First-principles data

formula  space group  case  theory  remark  result  lab value
Ni1 O6 Sr1 Te1  P312  +2.4% biaxial strain in the (0001) plane  DFT-PBEsol  doubtful  direction-averaged optical dielectric constant 5.715; n_avg (long-wavelength limit, mean over directions) 2.390  -
NiAs-type BaO  P63/mmc  -  DFT-PBEsol  -  direction-averaged optical dielectric constant 4.664; n_avg (long-wavelength limit, mean over directions) 2.160; birefringence (ne − no) 0.060  BaO (Fm-3m): electronic permittivity = 3.9 (square of refractive index), refractive index = 1.883 (long-wavelength limit, n infinity)
BeCu2SiS4  I-42m  +1% biaxial strain in the (100) plane  EV93  -  direction-averaged optical dielectric constant 6.692; n_avg (long-wavelength limit, mean over directions) 2.587  -
LaLuNb2O8 (lanthanum lutetium niobium oxide)  I-4  -  DFT-PBEsol  -  direction-averaged optical dielectric constant 4.913; n_avg (long-wavelength limit, mean over directions) 2.216; birefringence (ne − no) -0.065  -
MgO (magnesium oxide)  P3m1  +1.2% shear strain between [1-100] and [11-20]  r²SCAN+D4  -  direction-averaged optical dielectric constant 2.831; n_avg (long-wavelength limit, mean over directions) 1.683  unstrained MgO (Fm-3m): electronic permittivity = 3.01; unstrained MgO (periclase, Fm-3m): refractive index = 1.74 (visible light)
Ca2Zr2PbGeO10  P1  -  DFT (r2SCAN)  -  direction-averaged optical dielectric constant 4.189; n_avg (long-wavelength limit, mean over directions) 2.047  -
Cd1 Mg1 S6 Si2  R3  -  DFT-PBEsol  -  direction-averaged optical dielectric constant 8.180; n_avg (long-wavelength limit, mean over directions) 2.860  -
AcCuOTe  P4/nmm  -  DFT-PBEsol  doubtful  direction-averaged optical dielectric constant 8.670; n_avg (long-wavelength limit, mean over directions) 2.944  -